First-principles data

| Compound | System | Theory | Remark | min(apc, bpc, cpc) [Å] | Intermediate pseudo-cubic cell parameter [Å] | Largest pseudocubic lattice parameter [Å] |
|---|---|---|---|---|---|---|
| P21/c-phase ZrO₂ with an uncompensated oxygen-vacancy concentration of 3.12% of oxygen sites | coherent with the polar phase's (001) plane at +2% biaxial strain, in its own energetically preferred orientation, Zr₃₂O₆₂ simulation cell | r²SCAN | not checked against measurements | 5.162 | 5.175 | 5.388 |
| P42/nmc tetragonal HfO₂:(Nb,N), Nb on 12.5% of cation sites, N on 6.25% of anion sites | fully relaxed, single Hf₂₈Nb₄O₆₀N₄ SQS | HSE | not checked against measurements; the tetragonal cell is distorted, and is tetragonal only on average | 5.055 | 5.065 | 5.224 |
| monoclinic (P21/c) HfO2 with Sr on 3.12% of the cation sites and compensating vacancies on 1.56% of the O sites | clamped to the polar phase's (111) plane at +2% biaxial strain, in its own lowest orientation, one quasi-random Hf31SrO63 cell | DFT-LDA | not checked against measurements | 4.897 | 5.062 | 5.270 |
| tetragonal (P42/nmc) HfO₂ co-doped with 6.25 at.% Ba and 6.25 at.% Mo (cation basis) | fully relaxed, single Hf₂₈Ba₂Mo₂O₆₄ SQS | GGA-PBEsol | not checked against measurements; the tetragonal cell is distorted, and is tetragonal only on average | 5.113 | 5.139 | 5.201 |
| monoclinic P21/c HfO₂ with 6.25% cation-site Al doping and 1.56% of O sites vacant for charge compensation | εxx = εyy = 0% referred to the polar phase's (111) plane, this phase's own lowest-energy orientation, one SQS realization, Hf₃₀Al₂O₆₃ | r²SCAN | not checked against measurements; the monoclinic phase is strongly distorted | 5.035 | 5.157 | 5.398 |
| monoclinic (P21/c) Hf0.5Zr0.5O2 with Er on 6.25% of the cation sites and compensating vacancies on 1.56% of the O sites | stress-free, one quasi-random Hf15Zr15Er2O63 cell | GGA-PBEsol | not checked against measurements | 5.144 | 5.198 | 5.307 |
| tetragonal (P42/nmc) Hf₀.₅Zr₀.₅O₂ co-doped with 3.12 at.% Y and 3.12 at.% Ta (cation basis) | fully relaxed, single Hf₁₅Zr₁₅YTaO₆₄ SQS | DFT-LDA | not checked against measurements | 5.020 | 5.025 | 5.112 |
| antipolar orthorhombic (Pbca) ZrO2 with Ta on 12.5% of the cation sites and compensating vacancies on 3.12% of the cation sites | stress-free, one quasi-random Zr27Ta4O64 cell | DFT-LDA | not checked against measurements | 4.958 | 5.018 | 5.191 |